C7H10NO5P [P-1, #2] / r2SCAN+rVV10 / formation energy: -0.65 eV per atom
SrCa2N2 [P-3m1, #164] / hybrid DFT (HSE06) / theoretical least direct gap: 2.93 eV / theoretical band gap with spin-orbit coupling: 2.61 eV
HfFe6Ge6 [P6/mmm, #191] / DFT (r2SCAN) / colour CIELAB (L*): 77 / colour CIELAB (a*): 0.00 / colour CIELAB (b*): 4 / colour CIELAB (C*): 4
Cs3ICl2 [P-3m1, #164] / r2SCAN+rVV10 / formation energy: -2.11 eV per atom